Within DFT-PBEsol, CO2 (P42/mnm) (remark: doubtful: it includes the strain energy of another functional's geometry) is found to have an E − E(P41212) of 987.3 meV per atom.
SnF$_2$ (Fm-3m, no. 225) was studied in PET-OMAD-S (machine-learned potential), where its E − E(P41212) equals 62.80 meV per atom.